- triclinic C15H18ClNO2 in No. 2: r2SCAN+rVV10 shifted to the HSE06 gap direct absorption edge (α = 1 μm⁻¹) 4.44 eV, calculated energy difference ΔE (absorption onset minus band gap) 0.01 eV, direct absorption edge (α = 10 μm⁻¹) 4.72 eV, α_direct at λ = 589 nm 0.00 per μm, photovoltaic efficiency limit of a 0.5 μm film from direct optical transitions 0.0 %
- triclinic LiCrV(PO4)2F2 in No. 1: r2SCAN+U m*_DOS (electrons) 5.7 mₑ, CB effective density of states at room temperature 3.4e+20 cm⁻³, energy difference from the first conduction band to the next with the same spin 0.02 eV, ΔE from CBM to opposite-spin CBM 0.87 eV, hole effective mass 2.6 mₑ, density-of-states mass md* for holes 2.5 mₑ
- monoclinic Li3MnTeO6 in No. 5: HSE calculated bandgap energy 3.6 eV
- Ti4RhBi2 in I4/mcm: r²SCAN net magnetic moment μ 0.0 μB/atom
- La3IrIn5 in P-62m: r²SCAN lightness (L*) 78, a* coordinate in CIELAB color space 1, b* -1, colour coordinate C* (CIELAB) 1
- orthorhombic YScGe2 in No. 26: r²SCAN lightness (L*) 73, a* coordinate in CIELAB color space -3, b* -1, colour coordinate C* (CIELAB) 3
- triclinic Ca10Al6Si13N30 in No. 1: r²SCAN average Bader volume of Ca 12.1 Å3, average Bader volume of Al 3.8 Å3, average Bader volume of Si 3.3 Å3, average Bader volume of N 16.7 Å3
- orthorhombic Y2Zn3Ge in No. 25: r²SCAN Fermi-level density of states 0.51 per eV per atom
- ZrCo2GaAl4 in I4/mmm: r²SCAN (remark: metallic, and in good metals electrons carry most of the heat) K/G 1.35, longitudinal elastic wave velocity (vl) 6.87 km s⁻¹, transverse acoustic velocity 4.19 km s⁻¹, average acoustic velocity 4.63 km s⁻¹, characteristic Debye temperature Θ 567 K, minimum lattice thermal conductivity 1.4 W m⁻¹ K⁻¹
- BaCaAuSi3 in Fmmm: r²SCAN lightness (L*) 72, a* coordinate in CIELAB color space -3, b* 0.00, colour coordinate C* (CIELAB) 3
- Sr2TmSbO6 in P21/c: r²SCAN zz component of the Sr electric-field-gradient tensor in its principal axis system -4.49 ×10²¹ V/m², Sr-site field-gradient asymmetry parameter 0.52, magnitude of the Sr quadrupole coupling constant 33.1 MHz, maximum strontium nuclear quadrupole resonance (NQR) frequency 5.39 MHz, zz component of the Sb electric-field-gradient tensor in its principal axis system 0.71 ×10²¹ V/m², Sb-site field-gradient asymmetry parameter 0.79
- tetragonal ScFeGe in No. 129: r²SCAN average partial charge on scandium by Bader partitioning 1.52 e, average partial charge on iron by Bader partitioning 0.05 e, average partial charge on germanium by Bader partitioning -1.57 e
- tetragonal CaRuBN in No. 129: r²SCAN magnitude of the Ru quadrupole coupling constant 12.8 MHz, maximum ruthenium nuclear quadrupole resonance (NQR) frequency 3.85 MHz, zz component of the B electric-field-gradient tensor in its principal axis system -2.29 ×10²¹ V/m², B-site field-gradient asymmetry parameter 0.00, magnitude of the B quadrupole coupling constant 2.24 MHz, maximum boron nuclear quadrupole resonance (NQR) frequency 1.12 MHz
- tetragonal Zr6RuZn in No. 139: r²SCAN zz component of the Ru electric-field-gradient tensor in its principal axis system -1.63 ×10²¹ V/m², Ru-site field-gradient asymmetry parameter 0.00, magnitude of the Ru quadrupole coupling constant 18.2 MHz, maximum ruthenium nuclear quadrupole resonance (NQR) frequency 5.45 MHz, zz component of the Zn electric-field-gradient tensor in its principal axis system -2.91 ×10²¹ V/m², Zn-site field-gradient asymmetry parameter 0.00
- tetragonal LaAgSn2 in No. 129: r²SCAN formation energy -0.5 eV atom⁻¹
- trigonal Ta3TeI4Cl3 in No. 156: r2SCAN+rVV10 average volume per atom 29 Å3/atom